Simulation summary

| compound | system | functional | Hf-O Wiberg bond order (bond to the leaving group) | intrinsic atomic orbital charge on the central Hf [e] | intrinsic atomic orbital charge on the leaving O [e] |
|---|---|---|---|---|---|
| the transition state in the aqueous cleavage of the Hf-O bond of Hf(OH)F2-OHf(OH)3 (a cluster model of HfO2) by OH⁻ | 3 further explicit waters, etchant at 1 mol/L, hydrolysis; at this point: Hf-O breaks | ωB97M-V/SMD//B3LYP-D4 | 0.05 | 1.85 | -0.90 |